First-principles data

ScGe2SbSe5 in P3m1 by GW (G0W0 from PBE) → computed smallest direct gap 0.923 eV
Sr4ZrTi3O12 in Pmmm, at 4 GPa by DFT-HSE06 → computed smallest direct gap 3.695 eV
Mn2P2S3Se3 in R3, +3% biaxial strain in the (0001) plane by vdW-DF-cx → computed smallest direct gap 1.153 eV
WMoSe2Te2 in P3m1, +0.75% biaxial strain in the (0001) plane by PBE+D3(BJ) → computed smallest direct gap 1.121 eV